Simulation summary

Crystal, Space group, System, Functional, Result
ordered Hf0.5Zr0.5S2, P-3m1, -, GW (G0W0 from PBE), calculated band gap Eg 1.5 eV
PbCd2SeTe2, Imm2, at 6 GPa, r2SCAN meta-GGA, cell volume per atom 33 Å3/atom
NiPtHf2Ge2, P-4m2, -1% (001) biaxial strain, GW (G0W0 from PBE), calculated minimum direct band gap 0.986 eV
Cd2PbSSe2, P-3m1, +3.6% (0001) biaxial strain, PET-MAD-S 1.6 (machine-learned potential), wavenumber of the lowest-lying optical phonon at the Brillouin zone centre (negative if imaginary) -31.31 cm^-1
ordered Ga0.5Al0.5N, P-6m2, -, r2SCAN meta-GGA, wavenumber of the lowest-lying optical phonon at the Brillouin zone centre (negative if imaginary) -303.8 cm^-1
ordered Zr0.75Ti0.25O2, P-4m2, under 10 GPa, DFT-LDA, calculated band gap Eg 2.3 eV
Ga8ScK, C2/m, -, PET-OMat-S (machine-learned potential), incompressibility 47 GPa
RuCs2Cl6, Fm-3m, uniaxial [001] strain of +0.75%, DFT (PBEsol), net magnetization 0.2 μ_B/atom